DFT results

barium lead titanium oxide (BaPbTi2O6) [R3m], wavelength: 1550
functional: crystal optics for second-harmonic generation (r²SCAN's bands, shifted to HSE06's gap)
walk-off of the best phase-matched direction at 1550 nm: 3.3 degrees
birefringence at 1550 nm: 0.128
shortest phase-matched harmonic: 416 nm

SrPbCl4 [Pmn21], wavelength: 1550
functional: crystal optics for second-harmonic generation (r²SCAN+rVV10's bands, shifted to HSE06's gap)
walk-off of the best phase-matched direction at 1550 nm: 0.2 degrees
birefringence at 1550 nm: 0.026
shortest phase-matched harmonic: 710 nm

strontium tin chloride (SrSn2Cl6) [P3], wavelength: 1550
functional: crystal optics for second-harmonic generation (r²SCAN+rVV10's bands, shifted to HSE06's gap)
walk-off of the best phase-matched direction at 1550 nm: 2.5 degrees
birefringence at 1550 nm: 0.088
shortest phase-matched harmonic: 483 nm